DFT results

crystal	space group	system	theory	remark	result
zinc-blende GaP	F-43m	Ga on P's site, net spin 1 μB at charge -1 and 0 μB at charge -2	r2SCAN + one-dimensional multiphonon theory with HSE06 coupling	other routes probably dominate; such values missed their lab check badly, and real capture can be far faster	electron-capture cross section of the -1 charge state at room temperature, direct multiphonon process 2.8e-22 cm²
α-cristobalite SiO2(101) with 4.9 single silanols per nm²	-	band of the rock of CH3 bonded to C (mixed with the O-C stretch of CH2 bonded to C and O; C-C stretch of CH3 bonded to C; the 2nd highest in wavenumber of 3 such; one mode per cell) at the reacting site after the step O-H* + Hf(OEt)4 → O-Hf(OEt)3* + EtOH, 1.6 nm² cell	rev-vdW-DF2	not checked against measurements; the product may have lower forms	absolute IR intensity A per cell (E-field perpendicular to the surface) 10 km/mol
the reaction C2H4* → CH2CH* + H* on RuAl(110)	-	-	non-spin-polarized r2SCAN+rVV10//rev-vdW-DF2	the same calculation in rev-vdW-DF2 missed its lab check; these minima needn't be the lowest	forward barrier height from the neighbouring reactant-side minimum to the transition state 0.257 eV; reverse activation barrier from the local minimum immediately after the transition state 0.575 eV
uncovered (111) face of copper	-	surface Cu atom (bonded to 9 Cu, and to Hf of the adsorbate; 0.1 Å above the adsorbate-free surface's top heavy atom) beside intact adsorbed Hf(NEtMe)4, surface coverage 0.67 nm⁻²	PBEsol ΔSCF on r2SCAN+rVV10 geometries	its lab check passed, but had no case like this	BE(Cu 2p3/2) relative to the Fermi edge with single-line experimental calibration 932.61 eV; ΔBE(Cu 2p3/2) vs. the substrate peak -0.20 eV